Simulation summary

* CsKBr₂ in P3̄m1, trigonal: LDA (VWN) hole effective mass m_h* harmonically averaged over directions 1.340 m0
* PbFCl in P6₃/mmc, hexagonal, uniaxially strained by +1% along [0001], zero transverse strain: GGA-PBE hole effective mass m_h* harmonically averaged over directions 1.094 m0, ΔE vs. the undeformed cell 0.233 meV atom⁻¹, tension-positive uniaxial stress 0.427 GPa
* Sc₅Al₃N₈ in P2/m, monoclinic, ordering with Pm symmetry, 54% of pairs unlike: optB88-vdW hole effective mass m_h* harmonically averaged over directions 0.329 m0
* GaBNAs in P-6m2: vdW-DF-cx hole effective mass m_h* harmonically averaged over directions 0.206 m0
* YScGaN3 in P3m1, on the lattice of YScInN3: GGA-PBE hole effective mass m_h* harmonically averaged over directions 0.598 m0
* Sn3GeO8 in Immm, +1.5% biaxial strain in the (100) plane: vdW-DF-C09 hole effective mass m_h* harmonically averaged over directions 1.427 m0
* Ga₅P₂As₃ in I4̄m2, tetragonal, [100] axis strained uniaxially by +1%: vdW-DF-C09 hole effective mass m_h* harmonically averaged over directions 0.102 m0
* Ge₄S₂SeTe in Pm, monoclinic, -1% (001) biaxial strain: GGA-PBE hole effective mass m_h* harmonically averaged over directions 0.541 m0